First-principles data

Task: estimate the EAM (force field) result for Al$_{2}$Co$_{3}$W in P4/mmm, tetragonal (remark: doubtful: it relaxed to a cell whose proportions differ from the given one's by over 8%; without LO-TO splitting).
Answer: top optical phonon 291 cm⁻¹

Q: What does rSCAN give for GePt$_{4}$Sc$_{2}$Si in Amm2, orthorhombic (remark: doubtful: it includes the strain energy of another functional's geometry)?
A: The energy of mixing from ScPt2Si and ScPt2Ge in the Cmcm structure is 3.336 meV/atom.

Q: What does DFT-HSE06 give for B$_{2}$GdRu$_{2}$ in Fddd, orthorhombic?
A: The net moment is 1.40 μB per atom.

Q: What does mBEEF give for MgYSc4Se8 in R3m?
A: The density of states within about 0.4 eV of the Fermi level is 0.573 states/eV per atom.

Q: What does PBEsol+D3(BJ) give for Ga$_{3}$In$_{3}$S$_{8}$ in Imm2, orthorhombic?
A: The density of states within about 0.4 eV of the Fermi level is 0.280 states/eV per atom.

Task: estimate the DFT-HSE06 result for NiPt2Ag5 in Cmmm.
Answer: volume 16.2 Å³ per atom

Q: What does DFT-r2SCAN give for a (111)-oriented surface of Al$_{2}$BIr$_{6}$ in Fm-3m, cubic (film 4.5 angstroms in thickness)?
A: The surface energy is 2.45 J/m².

Q: What does HSE03 give for a neutral vacancy on the P sublattice (next to 3 Hf and 6 Rh) in HfPRh in P31m, trigonal (27 atoms/cell)?
A: The density of states within about 0.4 eV of the Fermi level is 0.329 states/eV per atom.

Task: estimate the BEEF-vdW result for a (100)-oriented surface of Po$_{3}$Ra in P4/mbm, tetragonal (film 12.3 angstroms in thickness).
Answer: ionization potential 4.81 eV

Task: estimate the N12 result for Hf$_{4}$S$_{3}$Zr$_{2}$ in P-1, triclinic.
Answer: density of states within about 0.4 eV of the Fermi level 0.396 states/eV per atom and energy of mixing from Zr2S and Hf2S in the P-3m1 structure 1.914 meV/atom

Q: What does MACE-MPA-0 (machine-learned potential) give for GaIn$_{3}$Zn$_{4}$Zr$_{8}$ in Immm, orthorhombic?
A: The volume is 20.0 Å³ per atom.

Task: estimate the DFT-PBEsol result for Se on the O site in 2H delafossite silver aluminum oxide (substituted fraction x = 1/16).
Answer: computed widest gap near the Fermi level 1.220 eV and computed gap between filled and empty levels 1.220 eV
When undoped AgAlO2 (orthorhombic β, Pna21) is measured, the band gap is 2.95 eV.